DFT results

| Crystal | Space group | Case | Functional | Result |
|---|---|---|---|---|
| Fe2 Ge2 La1 | I4/mmm | - | GAM | lowest optical phonon at the zone centre (negative if imaginary) 118.3 cm⁻¹ |
| KBeAs | P-6m2 | on the lattice of KBeP | HSEsol | lowest optical phonon at the zone centre (negative if imaginary) 119.0 cm⁻¹ |
| Al5P2AsN2 | I-4m2 | at 6 GPa | DFT (r2SCAN) | lowest optical phonon at the zone centre (negative if imaginary) 79.01 cm⁻¹; mean electronic relative permittivity 7.074; long-wavelength refractive index (mean over directions) 2.660 |
| Ag2 Mn1 Pb1 Te4 | I-42m | with the lattice vectors of Ag2HgPbTe4 | SevenNet-l3i5 (machine-learned potential) | lowest optical phonon at the zone centre (negative if imaginary) 31.48 cm⁻¹ |
| Bi1 O3 Sb1 | Pna21 | uniaxial [100] strain of +3%, laterally clamped | DFT (r2SCAN) | lowest optical phonon at the zone centre (negative if imaginary) 33.31 cm⁻¹; mean electronic relative permittivity 4.849; long-wavelength refractive index (mean over directions) 2.202 |
| ordered LiTa0.5Nb0.5O3 | Amm2 | biaxially strained by -0.5% in the (001) plane | DFT-PBEsol | lowest optical phonon at the zone centre (negative if imaginary) 62.81 cm⁻¹; mean lattice thermal conductivity at 300 K 4.481 W/(m K); mean lattice thermal conductivity at 300 K with a single isotope of each element 4.522 W/(m K) |
| Mg3IrGa3Ge2 | P-62m | - | MACE-MPA-0 (machine-learned potential) | lowest optical phonon at the zone centre (negative if imaginary) 76.41 cm⁻¹ |
| Mo1 Ni1 Si2 | Cm | - | MACE-MPA-0 (machine-learned potential) | lowest optical phonon at the zone centre (negative if imaginary) 129.0 cm⁻¹ |